Ba₄PoTe₃ (Pm3̄m), +2.4% (001) biaxial strain, out-of-plane dimension fixed; PBEsol; total (electronic + ionic) dielectric constant: 14.4
K2CdSiS3Te (Cm); PBEsol; total (electronic + ionic) dielectric constant: 8.6
KRbAg2O4 (Amm2); r2SCAN+D4; total (electronic + ionic) dielectric constant: 6.6
Cs₂H₂S (C2/c); r²SCAN; total (electronic + ionic) dielectric constant: 8.3
AlHRbSb (R3m); PBEsol; total (electronic + ionic) dielectric constant: 9.7
AgCs₂F₆Ga (P3̄m1), keeping the AgTl₂GaF₆ lattice; r²SCAN; total (electronic + ionic) dielectric constant: 6.8
Cs₂F₆NaRh (Fm3̄m), +3% isotropic strain within the (001) plane; PBEsol; total (electronic + ionic) dielectric constant: 8.8
AuBiO₂ (C2/m); PBEsol; total (electronic + ionic) dielectric constant: 25.8